Computed values

HSE06 gives SmBiS₃ (Pnma) (remark: 4f levels left out) a theoretical electronic band gap of 2.27 eV.

GW (G₀W₀@HSE06) gives Mg2SnSiP4 (I-4) a theoretical electronic band gap of 2.77 eV.